Formula, Space group, System, Method, Remark, Result
"thermal-mode ALD Mo on Mo(110) (precursor: MoBr4, co-reactant: SiH4)", -, "doses: 10 Pa for 2 s then 100 Pa for 10 s, with 5 s purges", a mean-field microkinetic model on optB88-vdW//rev-vdW-DF2 (worse than guessing on published processes), this model missed its lab check; some by-products' volatility is assumed; self-limited growth, net Mo growth per cycle (300 °C) 14 atoms/nm²; net Mo growth per cycle (400 °C) 18 atoms/nm²
one N atom replacing one O atom in a-InGaZnO4, -, "where the host O had bonds of 1.92 Å to Ga and 1.94, 1.99 and 2.06 Å to Zn, Fermi level at the bottom of the conduction band, with respect to 1/2 N2 and 1/2 O2", r²SCAN, "a learned potential made the glass; not checked against measurements, and a related check on crystals missed; one site in one model", formation energy (charge +1) 5.85 eV; formation energy (charge -1) 3.76 eV
AP-stacked bilayer HfS2 along the sliding path from AbC AcB to AbC BaC, -, "stacking sequence read from the bottom up, capital letters denote anions", LDA, not checked against measurements, energy of a shear domain wall (Frenkel-Kontorova model) 0.638 eV/nm; energy of a tensile domain wall (Frenkel-Kontorova model) 0.993 eV/nm; width of a tensile domain wall (Frenkel-Kontorova model) 7.73 nm
gaseous Ir(Me-amd)(C2H4)2⁺, -, "doublet, cation of: (N,N'-dimethylacetamidinato)bis(ethylene)iridium", ωB97X-D3(BJ), -, zero-point energy 6.617 eV
the gas-phase dissociative electron attachment e⁻ + CHFClBr → CHClBr + F⁻, -, -, PBE0-D3(BJ)//ωB97X-D3(BJ), not checked against measurements, thermochemical threshold energy at 0 K 1.25 eV
"AlN(0001), with three F for every four top Al atoms", -, "reaction Al* + F* + SiCl4(g) → AlCl* + SiFCl3(g) at a top Al atom (originally bonded to 3 N and 3 F), cell area 1.33 nm²", HSE06-D3(BJ)//r2SCAN+rVV10, not checked against measurements; the polar slab has an unscreened field, reaction energy of the ligand's uptake -0.65 eV
the gas-phase dissociative ionization e⁻ + SOF → SF⁺ + O + 2 e⁻, -, -, r2SCAN-D4//ωB97X-D3(BJ), not checked against measurements, thermochemical threshold energy at 0 K 15.63 eV
AlBrCl2 on the γ-TiAl(110) surface terminated by Al, -, -, optB88-vdW//rev-vdW-DF2, the same calculation in rev-vdW-DF2 missed its lab check on binding energies, harmonic free energy of adsorption at 10 Pa (200 °C) -0.72 eV; harmonic free energy of adsorption at 10 Pa (300 °C) -0.45 eV; harmonic free energy of adsorption at 10 Pa (400 °C) -0.19 eV
"orthorhombic (oIII, Pca2_1) Hf0.5Zr0.5O2 with 1.56% of its oxygen sites left vacant without charge compensation", -, "(001) film, -2% biaxial strain, one Hf16Zr16O63 SQS", r2SCAN+rVV10, not checked against measurements, lattice constant a 5.144 Å; lattice constant b 4.939 Å; lattice constant c 5.124 Å
amorphous In-Ga-Zn oxide (In:Ga:Zn = 4:1:1), -, "In atom (bonded to 5 O at 2.05 to 2.19 Å) (the higher in coupling of 2 such), defect-free, quenched sample 4", r²SCAN, "such values missed their lab check, which had only other elements; a learned potential made the glass", quadrupole coupling C_Q of ¹¹⁵In 108 MHz; field-gradient asymmetry η 0.62
amorphous Si3N4 with 4.3 F and 4.3 NH per nm², -, "band of the N-H stretch of hydrogen-bonded NH bonded to two Si (one mode per cell), simulation cell of 1.2 nm²", r2SCAN+rVV10, "such values missed their lab check in r2SCAN+rVV10; one small patch, and a learned potential made the glass", harmonic wavenumber 3507 cm-1; harmonic wavenumber with D in place of H 2563 cm-1
amorphous HfO2 with 6.7 OH/nm², -, "inhibitor layer of 1-hexyne (bound by BuCCH + OH* → C6H9* + H2O), supercell area of 1.19 nm²", rev-vdW-DF2//r2SCAN+rVV10, r2SCAN+rVV10 missed its lab check on layers' densities and losses; one patch of a glass that a learned potential made; the full layer is unfavourable at 200 °C and 100 Pa, saturation coverage (until sites run out or further molecules gain over 0.7 eV less than the first) 5.9 molecules per nm²
"SiBCN (amorphous, 8 at% H, model formula Si28B24N54C8H10)", -, "reaction B-N + NH3 → B-NH2 + H-N of one molecule with one B-N bond, at one 1.45 Å bond picked as typical, with the attacked B bonded to 2 N and 1 C, and the leaving N to 1 B and 2 Si at angles of 104° and 116° to the bond, at the transition state", r2SCAN+rVV10, the glass is a bond-switching model; the attacked bond doesn't fully break, imaginary wavenumber with the rest of the glass held still 1279 cm-1; distance from the attacked B to the leaving N 1.65 Å; distance from the attacked B to the molecule's N 1.63 Å; distance from the molecule's N to the transferred H 1.38 Å; distance from the leaving N to the transferred H 1.23 Å
amorphous In-Ga-Zn oxide (In:Ga:Zn = 2:1:2), -, "O atom (bonded to 1 In, 2 Ga and 1 Zn; to 2 Ga and 1 Zn without the defect; 3.84 Å from the defect) at an O vacancy (charge +2; the missing O was bonded to 2 In and 1 Zn; nearest metals In at 2.1 Å, In at 2.4 Å, Zn at 2.7 Å, Ga at 3.1 Å and Zn at 3.4 Å)", HSE06 on r2SCAN geometries, such values missed their lab check; a learned potential made the glass, quadrupole coupling C_Q of ¹⁷O 2.64 MHz
gaseous BMe(OH)2⁺, -, "doublet, cation of: dihydroxy(methyl)borane", ωB97X-D3(BJ), -, Hirshfeld charge on the B atom 0.45 e; Hirshfeld charge on the methyl ligand 0.38 e; least positive Hirshfeld charge on one hydroxo ligand 0.07 e; most positive Hirshfeld charge on one hydroxo ligand 0.10 e; Hirshfeld spin population on the B atom 0.17; Hirshfeld spin population on the methyl ligand 0.63
reaction Ni(iPr-amd)2(g) + 4 SiH3Cl(g) → NiSi2(s) + 2 CH3CH(CH3)NCCH2(g) + 2 SiCl2(g) + 2 CH3CN(g) + C2H2(g) + 10 H2(g), -, "iPr-amd: N,N'-diisopropylacetamidinate", rev-vdW-DF2, "this method missed its lab check, putting depositions too far uphill", electronic reaction energy 9.83 eV; reaction free energy with each gas at 1 bar (200 °C) 0.14 eV; reaction free energy with each gas at 1 bar (300 °C) -1.55 eV; reaction free energy with each gas at 1 bar (400 °C) -3.26 eV
wurtzite GaN, P63mc, "Mo on Ga's site, net spin 1 μB at charge +2 and 2 μB at charge +1", DD-r2SCAN, such values missed their lab check, vertical emission energy if radiative (electron capture at charge +2) 1.67 eV; vertical photoionization energy (electron release from charge +1) 2.97 eV; vertical emission energy if radiative (hole capture at charge +1) 0.72 eV; vertical photoionization energy (hole release from charge +2) 2.02 eV
threefold-coordinated Si atom (Si_3≡Si•) near the interface of HfO2/SiO2 on Si(001), -, "0.6 Å into the Si from interface 4, the lower (001) face of Si against SiO2, total charge 0, reaction: Si• + NH3 → Si-NH2 + H", LC-ωPBE + transition-state theory with a kT/h prefactor, "one path at one site in one model; the bonds that change differ from those named; the released atom ends up bonded, not free; the products have a lower arrangement; not checked against measurements", log10 of the zero-point-corrected reverse rate per second (at 125 °C) 6.1; log10 of the zero-point-corrected reverse rate per second (at 400 °C) 9.1
gaseous GeMe3(NMe2)⁺, -, "doublet, cation of: (dimethylamino)trimethylgermane", ωB97X-D3(BJ), -, Ge-C distance (center to ligand) 1.932 Å; Ge-N distance 1.988 Å; smallest C-Ge-C angle 115 degrees; largest C-Ge-C angle 116 degrees; smallest C-Ge-N angle 101 degrees; largest C-Ge-N angle 104 degrees
α-beryllium monoxide, -, "N_O–V_O complex, at the global minimum of its migration energy profile", r²SCAN, a rival form or path lies close; not checked against measurements, "relaxation volume (charge +1, Fermi level at the valence band top) 6.7 Å³; relaxation volume (charge +1, Fermi level at the conduction band bottom) 14.6 Å³"
cobalt monoaluminide (CoAl), Pm-3m, "freestanding (111) thin film (t = 1.87 nm), conduction along [1-21] at 300 K, 23 layers of atoms, each face ending in aluminum", RPBE on rescaled PBEsol geometries, not checked against measurements, ballistic conductance per width 10.8 G₀/nm; ballistic conductance per cross-sectional area 0.438 ×10¹⁵ S/m²; ratio to the bulk's ballistic conductance per area 1.02; ratio to the bulk's conductivity (at the same constant relaxation time) 0.800
diamond cubic elemental silicon, -, "B_Si–S_Si complex, charge 0, spin 1/2, about C3v symmetry, nucleus: Si with 4 Si at 2.35 to 2.36 Å, 5.58 Å from the atom with the most spin, mean of 3 alike", HSE06, probably depends on the cell's size, net spin on the atom (in its Voronoi cell) 0.013 electrons; net s spin on the atom (in its PAW sphere) 0.003 electrons; net p spin on the atom (in its PAW sphere) 0.003 electrons
In on Hf's site near the interface of amorphous HfO2 on amorphous InGaZn4O7, -, "0.7 Å into the amorphous HfO2 from interface 1, at a site bonded to 5 O", HISS, one site in one model; shallow levels aren't counted, stable charge with the Fermi level at the VBM of amorphous InGaZn4O7 1 e; stable charge with the Fermi level at the CBM of amorphous InGaZn4O7 -1 e
the aqueous cleavage of the Si-O bond of Si(CH3)3-OSi(OH)3 (a cluster model of a silylated oxide or low-k film) by acetic acid, -, "3 further explicit waters, etchant at 1 mol/L, associative path", ωB97M-V/SMD//B3LYP-D4, this method missed its lab check; the change with temperature is unreliable, "Gibbs energy barrier at 80 °C (largest rise from the reactants or any minimum reached first) 129.1 kJ/mol; log10 of the Eyring rate per bond in s⁻¹ (80 °C, 1 mol/L of etchant) -6.2"